Crystal & Case & Method & Remark & Log10 of the net rate per site in s⁻¹, ignoring competing reactions (150 °C) & Log10 of the net rate per site in s⁻¹, ignoring competing reactions (250 °C) & Log10 of the net rate per site in s⁻¹, ignoring competing reactions (350 °C) \\
\hline
amorphous SiO2 with 4.1 OH per nm² & reaction O-H* + Hf(OiPr)4 → O-Hf(OiPr)3* + iPrOH (Hf(OiPr)4 = tetraisopropoxohafnium) at a full inhibitor layer of bis(dimethylamino)dimethylsilane (bound by SiMe2(NMe2)2 + H* → SiC4H12N* + C2H7N; 2.1 per nm²), 1.45 nm² cell, gas at 10 Pa & transition-state theory on HSE06-D3(BJ)//r²SCAN+rVV10 & not checked against measurements; an unconfirmed saddle; one patch of a glass that a learned potential made; the separated products may be too high; the slab has a lower form; with estimated vibrations & -4.4 & -4.6 & -4.6 \\